Computed values

r2SCAN+rVV10 predicts that C9H14Cl3HgN [Ama2] has an effective mass of holes in the a direction of 1.1 m_e, a m_h* along b of 19 m_e and a hole effective mass along [001] of 26 m_e.
r2SCAN+rVV10 predicts that K5Br4F [I4/mmm] has a m_h (∥ ab) of 2.0 m_e.
r2SCAN+rVV10 predicts that Sr8Bi4H2O [I4/mmm] has a m_h (∥ ab) of 0.43 m_e and a hole effective mass along [001] of 4.1 m_e.
r2SCAN+rVV10 predicts that CdIBr [P3m1] has a m_h (∥ ab) of 0.87 m_e and a hole effective mass along [001] of 17 m_e.
r2SCAN+U predicts that orthorhombic perovskite NdTiO3 has a m_h* along b of 5.3 m_e, a hole effective mass along [001] of 8.2 m_e and an effective mass of holes in the a direction of 12 m_e.
r2SCAN+rVV10 gives In2Sn2Se5 [C2/m] a hole effective mass m_h* at 11° from [100] of 0.32 m_e, a m_h* along b of 1.2 m_e and a hole eff. mass (11° from ab-plane normal) of 4.6 m_e.
r2SCAN+U+rVV10 predicts that C6H13Cl2Fe2NO11 [Cc] has a m* of holes at 2° from the c-axis of 7.0 m_e and a m_h* along b of 39 m_e.
r2SCAN+rVV10 predicts that C12H14ClN3 [P-1] has a hole effective mass m_h* at 21° from [100] of 1.6 m_e, a m*_h (18° off [110]) of 5.2 m_e and a hole eff. mass (7° from ab-plane normal) of 29 m_e.
r2SCAN+rVV10 gives Rb2HgCdCl6 [I4/m] a m_h (∥ ab) of 0.65 m_e and a hole effective mass along [001] of 5.3 m_e.
DFT (r2SCAN) predicts that SrSn(SO4)2 [P-3] has a m_h (∥ ab) of 2.2 m_e and a hole effective mass along [001] of 4.1 m_e.
r2SCAN+U predicts that CaLa2Cr2Ti2O12 [C2] has a m_h* along b of 2.9 m_e, an effective mass of holes in the a direction of 3.8 m_e and a hole effective mass along [001] of 26 m_e.
DFT (r2SCAN) gives Cs2Cu(SeO4)2 [P-1] an effective mass of holes in the a direction of 9.3 m_e.